Simulation summary

With r²SCAN+rVV10, we obtain for C₁₇H₁₈N₄S [No. 2] a field gradient Vzz (S) of 20.8 ×10²¹ V/m², a field gradient's asymmetry (S) of 0.71, a quadrupole coupling size (S) of 34.9 MHz and a highest NQR line (S) of 18.8 MHz.